Calculated properties

Calculations on an O atom (of a hydroxyl; neighbours In at 2.11 Å (which has 5 O), Zn at 2.17 Å (4 O), Zn at 2.19 Å (4 O); H at 0.973 Å; 0.97 Å from the defect) at interstitial H (charge +1; as a hydroxyl; nearest metals In at 2.6 Å, Zn at 2.7 Å, Zn at 2.7 Å, Zn at 2.7 Å and Ga at 3.3 Å) in amorphous InGaZnO4 of low density (5.24 g/cm³) (1 eV broadening, energy scale calibrated to ZnO's measured peak) with r²SCAN with a full core hole (remark: such values missed their lab check; a learned potential made the glass) yield an onset of the O K-edge absorption (where the cross-section reaches 0.25 Mb) of 533.44 eV, a centroid of the O K-edge absorption (over 528 to 548 eV) of 539.12 eV, a peak energy of the O K-edge absorption (1st of 2 peaks) of 536.8 eV and a peak energy of the O K-edge absorption (2nd of 2 peaks) of 545.5 eV.